Task: estimate the r2SCAN result for Si dangling bond (Ge, O, Si back bonds) near the interface in HfO<sub>2</sub>/SiO<sub>2</sub>/Si<sub>0.75</sub>Ge<sub>0.25</sub>(001) strained to match Si (0.6 Å into the Si0.75Ge0.25 from interface 1, the upper (001) face of Si0.75Ge0.25 against SiO2, total charge 0, reaction: Si• + HCl → Si-Cl + H) (remark: one path at one site in one model; the molecule starts bonded to another atom; the released atom ends up bonded, not free; an end point may not be fully relaxed; the products have a lower arrangement; only H's modes are counted, with one too many at the saddle; not checked against measurements).
Answer: zero-point vibrational energy (ZPVE) correction to the forward barrier height, with H -0.043 eV, ZPE correction to the forward barrier (D) -0.031 eV, zero-point contribution to the barrier of the back reaction with hydrogen -0.006 eV, zero-point correction to the reverse barrier with deuterium -0.004 eV, zero-point energy of the products minus that of the reactants, with hydrogen -0.037 eV and ZPE(final state) − ZPE(initial state), D isotope -0.026 eV

Q: What does r2SCAN give for a threefold-coordinated Si atom with one dangling bond and three Si neighbours, near the interface between SiO<sub>2</sub> and Si(001) (0.7 Å into the Si from interface 2, total charge 0, reaction: Si-H → bare Si + H on a nearby anion) (remark: one path at one site in one model; the end is hardly a minimum; only H's modes are counted, with one too many at the saddle; the same calculation in HSE06 missed its lab check)?
A: The zero-point vibrational energy (ZPVE) correction to the forward barrier height, with H is -0.015 eV, the ZPE correction to the forward barrier (D) is -0.010 eV, the zero-point contribution to the barrier of the back reaction with hydrogen is -0.059 eV, the zero-point correction to the reverse barrier with deuterium is -0.041 eV, the zero-point energy of the products minus that of the reactants, with hydrogen is 0.044 eV and the ZPE(final state) − ZPE(initial state), D isotope is 0.031 eV.

Q: What does r2SCAN give for dangling bond on a silicon atom with two Si and one O nearest neighbors, in the vicinity of the interface of the Si(001)/SiO<sub>2</sub>/HfO<sub>2</sub> stack (0.6 Å into the Si from interface 1, the upper (001) face of Si against SiO2, total charge 0, reaction: Si-H + H2O → Si-OH + H2) (remark: one path at one site in one model; the products have a lower arrangement; only H's modes are counted, with one too many at the saddle; not checked against measurements)?
A: The zero-point vibrational energy (ZPVE) correction to the forward barrier height, with H is -0.002 eV, the ZPE correction to the forward barrier (D) is -0.001 eV, the zero-point contribution to the barrier of the back reaction with hydrogen is 0.115 eV, the zero-point correction to the reverse barrier with deuterium is 0.081 eV, the zero-point energy of the products minus that of the reactants, with hydrogen is -0.117 eV and the ZPE(final state) − ZPE(initial state), D isotope is -0.082 eV.

Task: estimate the r2SCAN result for the Si_2Ge≡Si• center near the nitrided SiO<sub>2</sub>/Si<sub>0.75</sub>Ge<sub>0.25</sub>(110) interface (Si<sub>0.75</sub>Ge<sub>0.25</sub> strained to match Si) (0.9 Å into the Si0.75Ge0.25 from interface 2, total charge 0, reaction: Si• + H2 → Si-H + H) (remark: one path at one site in one model; the released atom ends up bonded, not free; only H's modes are counted; the same calculation in HSE06 missed its lab check).
Answer: zero-point vibrational energy (ZPVE) correction to the forward barrier height, with H -0.048 eV, ZPE correction to the forward barrier (D) -0.034 eV, zero-point contribution to the barrier of the back reaction with hydrogen -0.161 eV, zero-point correction to the reverse barrier with deuterium -0.114 eV, zero-point energy of the products minus that of the reactants, with hydrogen 0.114 eV and ZPE(final state) − ZPE(initial state), D isotope 0.080 eV

Task: estimate the r2SCAN result for a regular O atom near the interface of amorphous HfO2 on amorphous In3GaZn2O8 (0.5 Å into the amorphous In3GaZn2O8 from interface 1, total charge +1, reaction: O-H → H on another O, sought towards the channel's middle) (remark: one path at one site in one model; the reactants have a lower arrangement; only H's modes are counted; not checked against measurements).
Answer: zero-point vibrational energy (ZPVE) correction to the forward barrier height, with H -0.143 eV, ZPE correction to the forward barrier (D) -0.102 eV, zero-point contribution to the barrier of the back reaction with hydrogen -0.146 eV, zero-point correction to the reverse barrier with deuterium -0.103 eV, zero-point energy of the products minus that of the reactants, with hydrogen 0.002 eV and ZPE(final state) − ZPE(initial state), D isotope 0.002 eV

Q: What does r2SCAN give for an N dangling bond (backed by two Si and one Ga) near the interface of Si3N4 on the polar faces of Al0.25Ga0.75N (1.4 Å into the amorphous Si3N4 from interface 1, the metal face, (0001), of Al0.25Ga0.75N against Si3N4, total charge 0, reaction: N• + H2 → N-H + H) (remark: one path at one site in one model; only H's modes are counted, with one too many at the saddle; not checked against measurements)?
A: The zero-point vibrational energy (ZPVE) correction to the forward barrier height, with H is -0.020 eV, the ZPE correction to the forward barrier (D) is -0.014 eV, the zero-point contribution to the barrier of the back reaction with hydrogen is 0.006 eV, the zero-point correction to the reverse barrier with deuterium is 0.004 eV, the zero-point energy of the products minus that of the reactants, with hydrogen is -0.026 eV and the ZPE(final state) − ZPE(initial state), D isotope is -0.018 eV.

Q: What does r2SCAN give for vacant O site near the boundary between non-crystalline SiO<sub>2</sub> and non-crystalline InGaZnO<sub>4</sub> (3.1 Å into the amorphous InGaZnO4 from interface 2, total charge +2, reaction: H in the O vacancy + H on a nearby anion → the vacancy + H2) (remark: one path at one site in one model; the H2 is bound to the site; the end is hardly a minimum; the reactants have a lower arrangement; only H's modes are counted, with one too many at the saddle; not checked against measurements)?
A: The zero-point vibrational energy (ZPVE) correction to the forward barrier height, with H is -0.079 eV, the ZPE correction to the forward barrier (D) is -0.056 eV, the zero-point contribution to the barrier of the back reaction with hydrogen is -0.003 eV, the zero-point correction to the reverse barrier with deuterium is -0.002 eV, the zero-point energy of the products minus that of the reactants, with hydrogen is -0.076 eV and the ZPE(final state) − ZPE(initial state), D isotope is -0.054 eV.

Q: What does r2SCAN give for a regular Ga-O bond near the interface of amorphous Al2O3 on β-Ga2O3(-201) (1.8 Å into the β-Ga2O3 from interface 1, total charge 0, reaction: Ga-O + H2 → Ga-H + H-O) (remark: one path at one site in one model; an end point may not be fully relaxed; the reactants have a lower arrangement; the products have a lower arrangement; only H's modes are counted; not checked against measurements)?
A: The zero-point vibrational energy (ZPVE) correction to the forward barrier height, with H is -0.062 eV, the ZPE correction to the forward barrier (D) is -0.044 eV, the zero-point contribution to the barrier of the back reaction with hydrogen is -0.080 eV, the zero-point correction to the reverse barrier with deuterium is -0.057 eV, the zero-point energy of the products minus that of the reactants, with hydrogen is 0.019 eV and the ZPE(final state) − ZPE(initial state), D isotope is 0.013 eV.

Q: What does r2SCAN give for Ge dangling bond with two Ge and one O back bonds near the Ge(001)/GeO<sub>2</sub> interface (0.9 Å into the Ge from interface 1, total charge 0, reaction: Ge-H → bare Ge + H on a nearby anion) (remark: one path at one site in one model; only H's modes are counted; not checked against measurements)?
A: The zero-point vibrational energy (ZPVE) correction to the forward barrier height, with H is -0.081 eV, the ZPE correction to the forward barrier (D) is -0.057 eV, the zero-point contribution to the barrier of the back reaction with hydrogen is -0.135 eV, the zero-point correction to the reverse barrier with deuterium is -0.096 eV, the zero-point energy of the products minus that of the reactants, with hydrogen is 0.054 eV and the ZPE(final state) − ZPE(initial state), D isotope is 0.039 eV.

Task: estimate the r2SCAN result for a regular As-As bond near the Al<sub>2</sub>O<sub>3</sub>/As-terminated GaAs(001) interface (1.0 Å into the GaAs from interface 1, the upper As-terminated (001) face of GaAs against Al2O3, total charge 0, reaction: As-As + H2 → As-H + H-As) (remark: one path at one site in one model; only H's modes are counted, with one too many at the saddle; not checked against measurements).
Answer: zero-point vibrational energy (ZPVE) correction to the forward barrier height, with H -0.049 eV, ZPE correction to the forward barrier (D) -0.035 eV, zero-point contribution to the barrier of the back reaction with hydrogen -0.032 eV, zero-point correction to the reverse barrier with deuterium -0.022 eV, zero-point energy of the products minus that of the reactants, with hydrogen -0.017 eV and ZPE(final state) − ZPE(initial state), D isotope -0.012 eV

Q: What does r2SCAN give for vacant O site near the boundary between non-crystalline HfO<sub>2</sub> and non-crystalline In<sub>2</sub>O<sub>3</sub> (0.0 Å into the amorphous HfO2 from interface 1, total charge +2, reaction: H in the O vacancy + H on a nearby anion → the vacancy + H2) (remark: one path at one site in one model; an end point may not be fully relaxed; may include a change elsewhere in the stack; the start differs between HSE06 and r2SCAN; only H's modes are counted; not checked against measurements)?
A: The zero-point vibrational energy (ZPVE) correction to the forward barrier height, with H is -0.073 eV, the ZPE correction to the forward barrier (D) is -0.052 eV, the zero-point contribution to the barrier of the back reaction with hydrogen is -0.042 eV, the zero-point correction to the reverse barrier with deuterium is -0.030 eV, the zero-point energy of the products minus that of the reactants, with hydrogen is -0.031 eV and the ZPE(final state) − ZPE(initial state), D isotope is -0.022 eV.

Task: estimate the r2SCAN result for a near-interface dangling-bond defect on a C atom bonded to three Si atoms, in SiO<sub>2</sub> on the polar (0001)/(000-1) surfaces of 4H-SiC (0.8 Å into the 4H-SiC from interface 2, the C face, (000-1), of 4H-SiC against SiO2, total charge +1, reaction: C-H + H on an anion → bare C + H2) (remark: one path at one site in one model; only H's modes are counted; the same calculation in HSE06 missed its lab check).
Answer: zero-point vibrational energy (ZPVE) correction to the forward barrier height, with H -0.203 eV, ZPE correction to the forward barrier (D) -0.143 eV, zero-point contribution to the barrier of the back reaction with hydrogen 0.041 eV, zero-point correction to the reverse barrier with deuterium 0.029 eV, zero-point energy of the products minus that of the reactants, with hydrogen -0.243 eV and ZPE(final state) − ZPE(initial state), D isotope -0.172 eV

Task: estimate the r2SCAN result for vacant O site near the boundary between non-crystalline HfO<sub>2</sub> and non-crystalline InGaZnO<sub>4</sub> (5.7 Å into the amorphous HfO2 from interface 1, total charge +2, reaction: H in the O vacancy + H on a nearby anion → the vacancy + H2) (remark: one path at one site in one model; the reactants have a lower arrangement; the products have a lower arrangement; only H's modes are counted; not checked against measurements).
Answer: zero-point vibrational energy (ZPVE) correction to the forward barrier height, with H -0.127 eV, ZPE correction to the forward barrier (D) -0.090 eV, zero-point contribution to the barrier of the back reaction with hydrogen -0.069 eV, zero-point correction to the reverse barrier with deuterium -0.049 eV, zero-point energy of the products minus that of the reactants, with hydrogen -0.058 eV and ZPE(final state) − ZPE(initial state), D isotope -0.041 eV